Simulation summary

formula & symmetry & functional & result \\
\hline
Zn2SSe & P-4m2 & DFT (LDA) & energy of formation -0.8 eV/atom \\
Cd$_{2}$HgS$_{2}$Te & I$\bar{4}$m2 & DFT (LDA) & volume 27 Å³/atom \\